clean Cu(111) slab, etch step CF4(g) → CF3 (on 1 Cu) + F (on 3 Cu) (CF4 breaking its C-F bond), 0.88 nm² cell / r2SCAN+rVV10 / fluorine-carbon distance in the transition-state geometry, for the bond that breaks 1.99 Å / lower bound on the magnitude of the transition-state imaginary frequency 383 cm⁻¹
bare (0001) surface of β-Si3N4, etch step CH3F(g) → CH3 (on 1 N) + F (on 1 Si) (CH3F breaking its C-F bond), 1.50 nm² cell / r2SCAN+rVV10 (remark: the surface is metastable, as it has a lower form) / fluorine–carbon separation in the transition state for the bond that breaks 2.08 Å / TS imaginary frequency (lower bound) 341 cm⁻¹
wurtzite-phase ZnO (10-10) surface without adsorbates, etch step CHF3(g) → CHF2 (on 1 O) + F (on 2 Zn) (CHF3 breaking its C-F bond), 1.34 nm² cell / r2SCAN+rVV10 / fluorine–carbon separation in the transition state for the bond that breaks 2.16 Å / TS imaginary frequency (lower bound) 346 cm⁻¹
bare Si(100)-p(2×2) buckled-dimer surface, etch step CHF3(g) → CHF2 (on 1 Si) + F (on 1 Si) (CHF3 breaking its C-F bond), 1.18 nm² cell / r2SCAN+rVV10 / fluorine-carbon distance in the transition-state geometry, for the bond that breaks 1.82 Å / lower bound on the magnitude of the transition-state imaginary frequency 411 cm⁻¹
clean Ti(0001) slab, etch step CHF3(g) → CHF (on 3 Ti) + 2 F (each on 3 Ti) (CHF3 breaking its C-F bond), 1.19 nm² cell / r2SCAN+rVV10 (remark: r2SCAN+rVV10's magnetism here may be an artefact) / fluorine-carbon distance in the transition-state geometry, for the bond that breaks 1.66 Å / lower bound on the magnitude of the transition-state imaginary frequency 770 cm⁻¹
clean Co(0001) slab, etch step CH3F(g) → CH3 (on 3 Co) + F (on 3 Co) (CH3F breaking its C-F bond), 0.84 nm² cell / r2SCAN+rVV10 / fluorine-carbon distance in the transition-state geometry, for the bond that breaks 1.87 Å / lower bound on the magnitude of the transition-state imaginary frequency 585 cm⁻¹
bare MgO(100), etch step COF2(g) → COF (on 1 Mg and 1 O) + F (on 2 Mg) (COF2 breaking its C-F bond), 1.41 nm² cell / r2SCAN+rVV10 (remark: the saddle covers only a later part of the step; the saddle may be that of another motion) / fluorine–carbon separation in the transition state for the bond that breaks 3.29 Å
bare NiSi(010) surface, indexed in Pnma with b as the shortest axis, etch step CHF3(g) → CHF2 (on 1 Si) + F (on 1 Si) (CHF3 breaking its C-F bond), 1.13 nm² cell / r2SCAN+rVV10 (remark: a structure isn't fully relaxed; the surface is metastable, as it has a lower form) / fluorine-carbon distance in the transition-state geometry, for the bond that breaks 1.90 Å / lower bound on the magnitude of the transition-state imaginary frequency 339 cm⁻¹